r2SCAN meta-GGA gives Mn2RuV3 (P4/mmm) a ΔEf of -0.26 eV/atom.
r2SCAN meta-GGA predicts that BaAg4Al (P-6m2) has an unscreened Drude ħω_p of 5.30 eV, a smallest principal Drude plasma energy ħω_p of 4.05 eV, a lowest plasmon excitation energy of 3.74 eV, a width Δ(ħω) of the transparency band above the plasmon of 0.00 eV, a localized surface plasmon resonance quality factor −ε1/ε2 at 633 nm of 1.4 and an opaque-surface solar absorptance α_sol of 29 %.
r2SCAN+rVV10 predicts that Cl2I4TiTl2 (C2/m) has a normalized first moment of the occupied I 5p projected density of states about the VBM of -1.52 eV, a number of electrons in occupied 3p states per Cl atom of 5.4 and a normalized first moment of the occupied Cl 3p projected density of states about the VBM of -2.92 eV.
r2SCAN meta-GGA predicts that K2ZnSb(SH)S3 (P-1) has an n-type DOS effective mass of 1.1 m_e, a Nc at 300 K of 3.1e+19 per cm³, an energy separation to the next conduction band of 0.11 eV, a mh of 2.9 m_e, a hole density-of-states effective mass of 4.9 m_e and a hole effective density of states (Nv) at 300 K of 2.7e+20 per cm³.
HSE06 hybrid DFT predicts that C14H12ClNO2 (P-1) has a computed smallest direct band-gap energy Eg,dir of 4.11 eV and a computed Eg^SOC of 4.07 eV.
r2SCAN+rVV10 gives gamma-chlorpropamide (C10H13ClN2O3S) a hole effective mass mh* at 3° from the (001) normal of 2.4 m_e, a valence-band hole effective mass at an angle of 3° to a of 6.8 m_e and a hole effective mass along the b axis of 39 m_e.
HSE06 hybrid DFT predicts that Cl6CoNiTl (P312) has a maximum absolute local magnetic moment on Ni (atomic-sphere integration) of 1.68 μB.
r2SCAN meta-GGA gives Ag9Ca3Ga2 (Immm) a R(450 nm) of 74 %, a R(550 nm) of 77 %, a R(633 nm) of 78 % and a R(650 nm) of 78 %.